Computed values

clean ($\bar{1}$11) face of HfO$_{2}$ in the monoclinic phase, C atom (bonded to 3 H and N; C-N 1.43 Å) of intact adsorbed Ta(NMe2)5, surface coverage 0.76 nm⁻²
functional: HSE06 ΔSCF on r²SCAN+rVV10 geometries
remark: not checked against measurements; partly dissociated, with a bond stretched by over 18%
C 1s core-level shift vs. C bonded to 3 H and N in gas-phase Ta(NMe2)5: 0.24 eV

(101) surface of α-cristobalite SiO$_{2}$ with a single-silanol density of 4.9 nm⁻², C atom (in C8H17FeN2; bonded to 2 N and C) of the adsorbed product of the step O-H* + Fe(iPr-amd)2 → O-Fe(iPr-amd)* + HiPr-amd (iPr-amd = N,N'-diisopropylacetamidinato), surface coverage 0.61 nm⁻²
functional: HSE06 ΔSCF on r²SCAN+rVV10 geometries
remark: not checked against measurements; the product may have lower forms; less sure, as electrons probably drifted into a level that the hole pulls down
carbon 1s core-electron binding energy shift (ΔCEBE) from C bonded to 4 H in gaseous CH$_{4}$: 1.29 eV